Simulation summary

a-HfO2 with a surface OH coverage of 6.7 per nm², tetrakis(dimethylamido)hafnium adsorbed on a full inhibitor layer of butylamine (bound by BuNH2 + OH* → C4H10N* + H2O; 4.2 per nm²), 1.19 nm² periodic slab model
functional: r²SCAN+rVV10
remark: one patch of a glass that a learned potential made
shortest distance from the molecule's N to an inhibitor's H: 2.50 Å
height of the precursor's Hf above the undisturbed layer's top heavy atom: 1.4 Å
net Bader charge of the adsorbed molecule: 0.02 e